a free-standing (111) film of 5 cation layers cut from monoclinic (P21/c) HfO2, bare by r2SCAN+rVV10 (remark: not checked against measurements) → average bond distance in metal layer 1 counting inward from the surface (mean of top and bottom) 2.100 Å, average bond distance in metal layer 2 counting inward from the surface (mean of top and bottom) 2.122 Å, average bond distance in metal layer 3 counting inward from the surface (mean of top and bottom) 2.122 Å
free-standing (001) slab of polar orthorhombic (Pca21) ZrO₂ with 6 cation layers, polar direction [001], H₂O taken up on top and bottom (4 each per 27 Å² cell), faces identified by the polarization of the freshly cut slab by r2SCAN+rVV10 (remark: not checked against measurements; the film left that phase as it relaxed, and what it became depends on the search) → layer-averaged bond length for cation layer 1 (layer 1 at the positive polar face) 2.137 Å, layer-averaged bond length for cation layer 2 (layer 1 at the positive polar face) 2.130 Å, layer-averaged bond length for cation layer 3 (layer 1 at the positive polar face) 2.128 Å, layer-averaged bond length for cation layer 4 (layer 1 at the positive polar face) 2.128 Å, layer-averaged bond length for cation layer 5 (layer 1 at the positive polar face) 2.130 Å, layer-averaged bond length for cation layer 6 (layer 1 at the positive polar face) 2.133 Å
Pbcn Hf₀.₅Zr₀.₅O₂ (111) slab in vacuum (5 cation layers), indices in the a, b, c = 4.9, 5.7, 5.2 Å setting, Hf/Zr alternating plane by plane, adsorbate-free by r2SCAN+rVV10 (remark: not checked against measurements; it may have no barrier to the lower form; only metastable) → average nearest-neighbour bond length in cation plane 1 starting from the higher-vacuum-level face 2.052 Å, average nearest-neighbour bond length in cation plane 2 starting from the higher-vacuum-level face 2.088 Å, average nearest-neighbour bond length in cation plane 3 starting from the higher-vacuum-level face 2.086 Å, average nearest-neighbour bond length in cation plane 4 starting from the higher-vacuum-level face 2.088 Å, average nearest-neighbour bond length in cation plane 5 starting from the higher-vacuum-level face 2.057 Å